Computed values

formula; space group; system; functional; remark; result
tungsten; Pm-3n; Cr_W, the lowest of the inequivalent sites; DFT-r2SCAN; -; "Cr Bader charge 0.27 e; Cr site moment, m(Cr) 0 μ_B; defect relaxation volume -4.4 Å3; closest Cr-W contact 2.79 Å"
Cr interstitial in hydrogenated amorphous silicon nitride (a-SiN:H, 20 at.% H); -; charge +2, mean over cells' lowest sites; DFT-r2SCAN; "the glass is a bond-switching model; the guest binds to a flaw of the glass in some cells"; "q_Bader(Cr) 1.32 e; net spin magnetization 4 μ_B"
tungsten carbide; P-6m2; Cr_W; DFT-r2SCAN; -; "Cr Bader charge 1.16 e; Cr site moment, m(Cr) 0 μ_B; defect relaxation volume -3.6 Å3; closest Cr-C contact 2.17 Å; closest Cr-W contact 2.81 Å"
tantalum monocarbide; Fm-3m; Cr_i migration; DFT-r2SCAN; -; "net atomic charge of Cr from Bader analysis, lowest-energy state 0.74 e; magnetic moment of Cr in the lowest-energy state 0.85 μ_B; defect-induced volume change upon relaxation, lowest-energy state 18.5 Å3; minimum Cr-C distance in the ground state 1.92 Å; minimum Cr-Ta distance in the ground state 2.32 Å"